monoclinic hafnium oxide, vacancy–hydrogen defect pair (v_{Hf}–H_{i}), overall spin moment 0 μB when the defect charge is +1, 1 μB when it is 0, metastable arrangement when it is 0 | HSE06 (remark: a lower electronic state was found; such values missed their lab check) | reorganisation energy λ for q = +1, starting at the q = 0 equilibrium geometry 2.27 eV | reorganisation energy λ for q = 0, starting at the q = +1 equilibrium geometry 4.02 eV
an O vacancy near the interface of amorphous La2O3 on amorphous HfO2, 2.2 Å into the amorphous HfO2 from interface 2, at a site bonded to 4 Hf | HSE06 (remark: one site in one model; a metastable level; the glass itself may hold the carrier; the defect moves or rebonds away from this site; not converged with the cell's size; a lower structure may be missing; this method missed its lab check; includes rebonding) | energy of the vertical +1 → +2 charge transition level measured from the valence band edge of amorphous La2O3 1.86 eV | mass-weighted displacement ΔQ between charge states +2 and +1 22.4 amu^½ Å
GaN (gallium nitride), manganese–phosphorus defect pair (Mn_{Ga}–P_{N}), charge 0, C3v symmetry, local vibrational mode: the 2nd highest of 2, 2-fold degenerate, in a phonon gap | r2SCAN (remark: its lab check passed, but had no case like this) | harmonic vibrational wavenumber 444 cm^-1
dissociation of adsorbed H2O2 into 2 adsorbed OH on Rh(111) at an O precoverage of 11.9 nm⁻², slab area 1.01 × 10⁻¹⁴ cm² per cell | harmonic transition-state theory on r²SCAN+rVV10//rev-vdW-DF2 (remark: the same calculation in rev-vdW-DF2 missed its lab check on clean surfaces' barriers; the energy of spin polarization is rev-vdW-DF2's; any barrier to entering the layer is left out; the slab's lower magnetic state isn't used) | base-10 logarithm of the reaction probability per incident gas molecule at 300 °C, if not blocked by the layer -0.5
reaction Al(N(CH3)2)3* → Al(N(CH3)2)2* + N(CH3)2* on Al/Ni-terminated NiAl(110) precovered with 2.4 dmap per nm², 1.64 nm² cell, dmap: 1-dimethylamino-2-propoxide | RPBE//rev-vdW-DF2 (remark: the layer has a lower arrangement that the search missed; the surface itself rearranges; the layer rearranges into a higher form than its reference, and a lower one may exist; any barrier to entering the layer is left out) | apparent activation barrier, referenced to the gas-phase reactant 2.19 eV
CF4 adsorbed on hydroxylated rutile SnO2(110), with 4.7 terminal OH and 4.7 bridging OH per nm², coverage 0.78 per nm², intact | HSE06-D3//r²SCAN+rVV10 (remark: not checked against measurements; depends on the slab's thickness) | adsorption energy (negative if bound) -0.18 eV
(0001) surface of β-Si3N4 bearing 6.0 NH2 and 6.0 NH per square nanometer, band of the antisymmetric N-H stretch of weakly hydrogen-bonded NH2 bonded to Si (6 modes per cell) at the reacting site before the step N-H* + HfBr4 → N-HfBr3* + HBr, computational cell 1.5 nm² in area | r²SCAN+rVV10 (remark: not checked against measurements) | per-cell infrared absorption intensity for light polarized normal to the surface 22 km/mol
rutile TiO2 (space group P42/mnm), Re on Ti's site, net spin 1 μB at charge +2 and 2 μB at charge +1, in a metastable form at charge +1 | DD-r²SCAN (remark: depends on the cell's size; from an extrapolated curve; such barriers missed their lab check, and real ones can be far lower) | classical electron capture barrier at charge +2 from the configuration coordinate diagram 0.08 eV
the reaction Mo(PhEt)2* → Mo(PhEt)* + PhEt* on Mo(110) precovered with 4.6 NH per nm², 1.75 nm² cell, PhEt: ethylbenzene | harmonic transition-state theory on r²SCAN+rVV10//rev-vdW-DF2 (remark: the same calculation in rev-vdW-DF2 missed its lab check on clean surfaces' barriers; the path may rise further; only an estimate, as no saddle converged; may be too fast, as any rise to the separated fragments isn't counted) | log10(k1/s⁻¹), forward step, T = 200 °C 1.2 | log10(k1/s⁻¹), forward step, T = 300 °C 3.2 | log10(k1/s⁻¹), forward step, T = 400 °C 4.5
the reaction RuF5* → RuF4* + F* on Ru(0001) precovered with 13.8 Al per nm², 1.02 nm² cell | harmonic transition-state theory on RPBE//rev-vdW-DF2 (remark: an adsorbed state may be short-lived; it may split as it lands; may be too fast, as any rise to the separated fragments isn't counted; further bonds break past the saddle) | log10(k1/s⁻¹), forward step, T = 200 °C 13.0 | log10(k1/s⁻¹), forward step, T = 300 °C 13.1 | log10(k1/s⁻¹), forward step, T = 400 °C 13.1
monolayer In2O3 in the α-In2Se3 structure, in a form with sixfold metals and the middle anion centred (AbCaB), on its own relaxed lattice | r2SCAN (remark: not checked against measurements) | relative energy with respect to the polar structure -352.08 meV per 5-atom cell
polar Pca2₁ phase of ZrO2 with 3.12 cat.% Zn and compensating vacancies on 1.56% of O sites, (111) film, -2% biaxial strain, one Zr31ZnO63 SQS, lowest-barrier unconstrained switching path found, 32 f.u. | HSE06 on r²SCAN+rVV10 geometries (remark: not checked against measurements) | energy barrier for polarization reversal 17.0 meV per formula unit
α-Ga2O3 (R-3c) with 1.56 at.% of the Ga sublattice occupied by Nb (6.5×10^20 cm^-3), periodic neutral impurities, r2SCAN lattice of the undoped host, spin-orbit coupling neglected | r2SCAN (remark: not checked against measurements; dopant states pin the Fermi level, so the carrier count is an estimate) | mean energy of the lowest minority-spin Nb d level in the conduction band above the valence band edge 5.47 eV | lowest minority-spin conduction-band Nb d level, bottom relative to E_VBM 5.40 eV | top of the lowest Nb d level in the minority-spin channel of the conduction band above the valence band maximum 5.60 eV | fractional occupation of the lowest minority-spin Nb d level in the CB 0.0 % | PDOS weight on Nb of the lowest minority-spin Nb-d conduction-band level 70 %
amorphous gallium zinc oxide with an atomic Ga:Zn ratio of 2:1, O atom (bonded to 1 Ga and 2 Zn; 2.68 Å from the defect) at an O vacancy with one H 3.4 Å away (charge +1; as H on metal; the missing O was bonded to 2 Ga and 1 Zn; the metals nearest to the vacant site are Ga at 1.7 Å, Ga at 2.0 Å, Zn at 2.1 Å, Ga at 3.3 Å and Zn at 3.4 Å) | r2SCAN (remark: not checked against measurements; a learned potential made the glass; without the cell's charged background, about 0.2 eV higher per unit of positive charge; with the core hole its sign may differ) | O 1s BE shift (initial state only) vs. mean O BE of the defect-free film -0.52 eV | initial-state O 1s core-level binding energy shift relative to the same atom in the defect-free structure -0.10 eV
perovskite cell of 8 SrZrO3 units with co-substitution of 1 Zr by Y and 1 O by F, most stable configuration found, fully relaxed, P1 symmetry, pseudocubic a ≤ b ≤ c | PBEsol on r²SCAN+rVV10 geometries (remark: this method missed its lab check) | electronic dielectric constant along a 4.42 | high-frequency relative permittivity ε∞ in the b direction 4.53 | ε∞ along c 4.53
interstitial O near the interface of amorphous HfO2 on amorphous InGaZnO4, 3.8 Å into the amorphous HfO2 from interface 1, bonded to 3 Hf at charge +2, bonded to 1 Ga + 2 Hf + 1 In at charge -2 | HSE06 (remark: one site in one model; shallow levels aren't counted; a charge that is stable in HSE06 wasn't tried in r2SCAN; the defect moves or rebonds away from this site; its depth differs with its charge) | equilibrium charge state for EF = E_VBM of a-InGaZnO4 2 e | most stable charge state when EF lies at the CBM of a-InGaZnO4 -2 e
C-type yttrium oxide, aluminum–hafnium defect pair (Al_{Y}–Hf_{Y}), defect charge +1, 6-fold Y site (Y–O 2.25–2.33 Å) and 6-fold Y site (Y–O 2.28 Å) | r2SCAN | net Bader charge of one oxygen atom located 3.1 Å from the centre of the defect -1.44 e | net Bader charge of one oxygen atom located 3.6 Å from the centre of the defect -1.55 e | net Bader charge of one yttrium atom located 3.9 Å from the centre of the defect 2.22 e | net Bader charge of one oxygen atom located 3.9 Å from the centre of the defect -1.45 e | net Bader charge of one oxygen atom located 4.0 Å from the centre of the defect -1.44 e | net Bader charge of one yttrium atom located 4.2 Å from the centre of the defect 2.21 e
clean Si(001)-2×1 at an in-plane strain of −3.0%, reaction Bi (adatom) + Si (top layer) → Bi (top layer) + Si (adatom) (incorporation of an adatom), slab model with a 2.22 nm² lateral cell | RPBE//r²SCAN+rVV10 (remark: not checked against measurements) | incorporation energy (negative if favorable) 0.04 eV
La2O3(0001) (hexagonal, hydroxylated, 10.0 OH/nm²), Zr atom (in C6H17N2OZr; bonded to 2 N and O, and to 2 O of the surface) of the adsorbed product of the step O-Zr(NEtMe)3* + H2O → O-Zr(NEtMe)2(OH)* + HNEtMe (earlier: Zr(NEtMe)4 binds at O-H and loses NEtMe as HNEtMe), adsorption density 0.83 nm⁻² | HSE06 ΔSCF on r²SCAN+rVV10 geometries (remark: its lab check passed, but had no case like this; one of several forms of this termination; the surface is metastable, as it has a lower form; its calibration, in a metal, may not carry over; the product may have lower forms; a little less sure, as it converged slowly; less sure for a transition metal in a compound) | EB(Zr 3d5/2) (adsorbate-free surface E_vac = 0, calibrated to one experimental line) 184.44 eV
argutite (germanium dioxide), oxygen divacancy (v_{O}–v_{O}), charge +1, spin 1/2, about C2h symmetry, nucleus: O with 3 Ge at 1.85 to 1.95 Å, 3.14 Å from the atom with the most spin, mean of 4 alike | DD-PBE0 on HSE06 geometries | isotropic ¹⁷O hyperfine constant A_iso -10.4 MHz | axial component of the ¹⁷O hyperfine tensor, (A∥ − A_iso)/2 -1.92 MHz | electric quadrupole interaction constant eQV_zz/h of O-17 7.33 MHz | spin density integrated over the atom's Voronoi cell 0.016 electrons
amorphous SiO2 surface with 1.4 free OH/nm², etch step (*O)3Si(OH) + HF(g) → (*O)2SiF(OH) + *OH (HF breaking the Si-O back bond, with a neighbouring group of the surface as the proton's relay), four-coordinate Si site, Si-O = 1.62/1.64/1.64/1.66 Å in the initial state, 1.64 Å bond dissociates, 1.45 nm² periodic cell | RPBE//r²SCAN+rVV10 (remark: not checked against measurements; one patch of a glass that a learned potential made; one site of one small amorphous model; other bonds change too; the surface is metastable, as it has a lower form) | reaction energy from separated reactants to product -0.37 eV
RhAl (rhodium aluminide) (space group Pm-3m), vacancy-mediated migration of silver, substituting for Al, as a complex with a vacant Al site | optB86b-vdW on r²SCAN geometries (remark: not checked against measurements; activation energies built on it missed their lab check) | migration barrier in all three dimensions 2.42 eV | energy of the highest solute–vacancy exchange transition state above the lowest-energy solute–vacancy pair 2.42 eV
splitting of surface-bound TaF5 into adsorbed TaF4 and one fluorine adatom on the aluminum-terminated (110) face of Al3Ta precovered with 17.2 hydrogen atoms per square nanometer, slab area 1.4 × 10⁻¹⁴ cm² per cell | RPBE//rev-vdW-DF2 (remark: the surface itself rearranges; the search may have missed a lower arrangement of the layer; may include a further rebuilding of the surface; any barrier to entering the layer is left out) | apparent activation barrier, referenced to the gas-phase reactant 0.04 eV
(0001) surface of LaF3, reaction La(tfac)2* + F* + Htfac(g) → La(tfac)3* + HF(g) (tfac = trifluoroacetylacetonate) at a top La atom (originally bonded to 9 F), periodic surface cell, 1.33 nm² in area | RPBE//r²SCAN+rVV10 (remark: not checked against measurements; a state may be metastable) | reaction energy of the ligand's uptake 2.19 eV
an O vacancy with added F near the interface of Al2O3 on Al0.25Ga0.75N(0001), 1.1 Å into the amorphous Al2O3 from interface 2, the N face, (000-1), of Al0.25Ga0.75N against Al2O3 | r2SCAN (remark: one site in one model; a nearby site is lower; a lower state of another sort isn't counted; a lower structure may be missing; not checked against measurements) | energy cost of removing the bound F as a free atom with the Fermi energy at the valence band edge Ev of Al0.25Ga0.75N 6.03 eV
GaP (gallium phosphide) (space group F-43m), interstitial Li at the P-core 90° Lomer dislocation, Burgers vector 1/2⟨110⟩, line along ⟨110⟩, glide plane (001), core structure: 5/7 ring, one defect per 15.4 Å of line | HSE06 on r²SCAN geometries (remark: the same calculation in r2SCAN missed its lab check in Si; may be much too strong, as the cell's other dislocations add to the shear; the core shifts or is rebuilt, so it depends on the defects' spacing; includes the potential of a charged line, which depends on the cell; the crystal between the cell's cores is strongly sheared) | binding energy to the dislocation in charge state +1 (positive = attractive) -0.08 eV
reaction Ti(N(CH3)2)2Cl2* → Ti(N(CH3)2)2Cl* + Cl* on Si/Ti-terminated Ti5Si3(0001) | harmonic transition-state theory on rev-vdW-DF2 (remark: this method missed its lab check on barriers; the program warned about an electronic state; the barrier may be far too high, as the path may not begin at the reactant's lowest pose; it probably has a faster way to split) | log10(k1/s⁻¹), forward step, T = 200 °C 8.1 | log10(k1/s⁻¹), forward step, T = 300 °C 8.9 | log10(k1/s⁻¹), forward step, T = 400 °C 9.4 | base-10 logarithm of the per-site reverse rate constant in s⁻¹ at 300 °C and unit coverages -3.8 | base-10 logarithm of the reactive sticking coefficient at 300 °C 0.0
uncovered (111) face of aluminum, O atom (bonded to H and C, and to Al of the surface) of intact adsorbed HCOOH, adsorption density 0.91 nm⁻² | PBEsol ΔSCF on r²SCAN+rVV10 geometries (remark: its lab check passed, but had no case like this) | O 1s BE (vs. EF, one-point calibration to experiment) 533.36 eV
gas-phase dissociative electron attachment e⁻ + Mo(C2Me2)(CO)5 → Mo(C2Me2)(CO)4⁻ + CO, C2Me2: 2-butyne | PBE0-D3(BJ)//ωB97X-D3(BJ) (remark: not checked against measurements) | thermodynamic threshold energy at 0 K 0.07 eV
HfN (space group Fm-3m), added Ir atom, having taken the site of one N, which it pushed off | r2SCAN | Ir Bader charge -1.64 e | local magnetic moment on Ir 0 μB | Ω_rel 28.5 Å3 | shortest Ir-N interatomic distance 1.97 Å | shortest Ir-Hf interatomic distance 2.40 Å
amorphous oxide with a metal composition of In:Ga:Zn = 3:2:1, O atom (of a hydroxyl; neighbours Ga at 1.93 Å (which has 4 O), In at 2.15 Å (5 O), In at 2.52 Å (6 O); H at 0.996 Å; 1.0 Å from the defect) at an O vacancy holding two H (charge +2; as one H on metal and a hydroxyl; the missing O was bonded to 3 In and 1 Ga; nearest metals In at 2.1 Å, In at 2.2 Å, Ga at 2.4 Å, In at 2.4 Å and Ga at 3.7 Å) | LAK on r²SCAN geometries (remark: such values missed their lab check; a learned potential made the glass) | ¹⁷O quadrupole coupling constant (C_Q) -4.73 MHz | EFG asymmetry parameter η 0.36
loss of SiH3 from adsorbed Si3H8, giving SiH3SiH2* and SiH3*, on Si-terminated NiSi2(111) already carrying 1.7 PF3 per nm², slab area 1.15 × 10⁻¹⁴ cm² per cell | RPBE//rev-vdW-DF2 (remark: an adsorbed state may be short-lived; only an estimate, as no saddle converged) | reverse reaction barrier with respect to separately adsorbed products 2.17 eV